DFT results

At the r²SCAN level, WNa₆N₄ (P6₃mc, #186) shows a modulus of rigidity (G) of 31 GPa and an elastic modulus (E) of 78 GPa. At the r²SCAN level, V14N15 (R-3m) shows a modulus of rigidity (G) of 261 GPa and an elastic modulus (E) of 627 GPa. According to r²SCAN, La₃AsS₃ (R3c, #161) has a net magnetization of 0.00 μB per atom. At the r²SCAN level, Co2GeAs3 (Pm) shows an average volume per atom of 15.2 Å³/atom. At the r²SCAN level, HfTiNbSnB5 (P-6m2) shows an elongation ratio of the Wulff shape of 1, a flatness of the Wulff construction of 4.19, an area fraction of the dominant facet family in the Wulff shape of 65 %, an average surface energy of the equilibrium crystal shape of 1.18 J/m^2, a formation energy at a particle size of 5 nm of -0.668 eV per atom and a particle sphericity from the Wulff construction of 0.67. At the r²SCAN level, the (1 1 7) face of AlNb₄ (Fmmm, #69) shows a workfunction of 4.13 eV. According to r²SCAN, TiMgCu₂O₄ (C2/m, #12) has a net magnetization of 0.00 μB per atom. At the r²SCAN level, magnesium indium selenide (MgIn₂Se₄) (I-4, #82) shows a net magnetization of 0.00 μB per atom. According to band alignment in G0W0 (on r2SCAN's bands), the (1 0 -1) face of BiNaK₂O₄ (P2/c, #13) (atoms: as cut, against: water) has a G0W0 ionization potential of 6.47 eV, a G0W0 electron affinity of 3.20 eV, a G₀W₀ band-edge margin for HER at pH 7 of 0.82 eV, an OER overpotential χ(O₂) supplied by the G₀W₀ valence band edge at pH 7 of 1.22 eV and a G0W0 limiting driving force for water splitting at pH 7 of 0.82 eV. According to r²SCAN, TiZrSr₂N₄ (P4/nmm, #129) has a modulus of rigidity (G) of 53 GPa and an elastic modulus (E) of 139 GPa. At the the study of adsorption in HSE06 (starting from r2SCAN+rVV10's structures) level, the (1 1 0) face of PtBaSe₂ (Cmcm, #63) shows a hybrid-DFT (HSE06) adsorption energy for *O of 1.38 eV, a hybrid-DFT (HSE06) adsorption energy for *S of 0.33 eV and a ΔΔE_ads(O − S) from HSE06 hybrid DFT of 1.05 eV. At the r²SCAN level, AlSrLiN₂ (P2₁/c, #14) shows a density ρ of 3.89 g/cm^3, an energy relative to the most stable decomposition products of 40 meV per atom and a cohesive energy of 4.39 eV per atom. According to HSE06, Hf₃GeO₈ (I-42m, #121) has a B (HSE06) of 228 GPa, a shear modulus (HSE06) of 50 GPa and a HSE06 Young's modulus of 140 GPa. According to r²SCAN, Nb₆Ti₉CsN₁₈ (P-31m, #162) has an average volume per atom of 12.4 Å³/atom. At the r²SCAN level, MoTaC (C2/m, #12) shows an average volume per atom of 13.2 Å³/atom. At the HSE06 level, P28S5 (Pc) shows a calculated Eg of 1.25 eV.